Calculated properties

Within r2SCAN, a (10-10)-oriented surface of hexagonal Hf₃Ti₃Ge₂Si (P-62m) (film thickness 18.1 Å) is found to have a DOS within ~0.2 eV of E_F of 0.693 states/eV per atom.
Within PBEsol, an iodine-for-chlorine substitution in rhombohedral thallium indium titanium chloride (Tl₂InTiCl₆) (R-3) (substituted fraction x = 1/18) is found to have a DOS within ~0.4 eV of E_F of 0.406 states/eV per atom, a spin polarization near E_F of 94.80 %, a M_tot per cell of 3 μB and a largest local spin magnetic moment μ_spin of 0.862 μB.
A (100)-oriented surface of tetragonal calcium palladium nitride (Ca₄Pd₂N) (I4/mmm) (film thickness 7.0 Å) was studied in rev-vdW-DF2 (remark: doubtful: it includes the strain energy of another functional's geometry), where its surface energy σ equals 0.8 J/m2.
Within r2SCAN, orthorhombic Ti-V-Ag compound TiV₅Ag₈ (Amm2) (remark: doubtful) is found to have a ΔH_f of 0.2 eV atom⁻¹.
A (101)-oriented surface of tetragonal Y-Cu-Zn compound Y₃CuZn₂ (P4/mmm) (film thickness 9.9 Å) was studied in PET-OMAD-S (machine-learned potential), where its surface energy σ equals 1.2 J/m2.
Within HISS, orthorhombic Y₃Ta₆ON₁₁ (Amm2) (small pair separation) is found to have a DOS within ~0.4 eV of E_F of 0.138 states/eV per atom.
Within r2SCAN+SOC, a neutral missing nitrogen atom (site 3 of 3) in tetragonal Hf₄ZrC₂N₃ (I4mm) (50-atom simulation cell) is found to have a DOS within ~0.4 eV of E_F of 0.241 states/eV per atom.
Within r2SCAN, a (110)-oriented surface of cubic Sc-Nb-Ru-Rh compound ScNbRuRh (F-43m) (film thickness 8.9 Å) is found to have a calculated band gap of 0.0 eV.
A (010)-oriented surface of monoclinic magnesium cadmium telluride (MgCd₃Te₄) (Cm) (film thickness 11.5 Å) was studied in LDA, where its conduction band minimum below the vacuum level equals 3.9 eV.
Within r2SCAN, a neutral missing oxygen atom (site 1 of 4) in monoclinic gallium titanium oxide (Ga₂Ti₂O₇) (P2₁/c) (supercell size: 44 atoms, reference: pure elements) (remark: doubtful: it includes the strain energy of another functional's geometry) is found to have an E_f of 5.6 eV.
A (001) surface slab of Ba₂CuP₂O₈ (~13 Å thick, outermost O replaced by S) was studied in r2SCAN, where its conduction band minimum below the vacuum level equals 6.4 eV.
Within r2SCAN, cubic perovskite strontium manganite is found to have a magnetization M of 0.6 Bohr magnetons per atom.
Within PBEsol, neutral zinc on the silver site in rhombohedral Ba-Ag-Zn compound BaAgZn₂ (R-3m) (32-atom simulation cell) is found to have a DOS within ~0.4 eV of E_F of 0.654 states/eV per atom.
trigonal TlGeVCl₆ (P312) was studied in PBEsol+DMFT, where its largest persistent d-electron local moment in the paramagnet equals 2.025 μB and its largest unscreened (instantaneous) d-shell local moment equals 2.240 μB.
A 2D form of monoclinic titanium zirconium molybdenum selenide (Ti₂ZrMoSe₈) (C2/m) (1 monolayer) was studied in rVV10, where its ΔH_f equals -0.8 eV atom⁻¹.
A lutetium-for-strontium substitution (12-fold site) in tetragonal strontium bismuth oxide (Sr₅Bi₂O₂) (P4/mmm) (substituted fraction x = 1/20) was studied in r2SCAN+rVV10, where its calculated width of the largest electronic gap close to E_F equals 0.849 eV and its calculated electronic gap between occupied and empty levels equals 0.000 eV.